Calculated properties

At the DFT-r2SCAN level, Fe_Co (site 3 of 3) in Co3Ni5Cu2 [P3m1, no. 156] (Fe doping level: 16.7%) shows a lattice parameter a of 2.474 angstrom, a c of 20.43 angstrom, a mean distance between the dopant and its 12 nearest neighbours of 2.505 angstrom and a change in cell volume per atom of 0.468 %.